First-principles data

MACE-MPA-0+D3(BJ) (machine-learned potential) run on TlGaF6 (space group R-3), Al substituting for Ga, 1 in 4 finished: substitution energy = -3.59 eV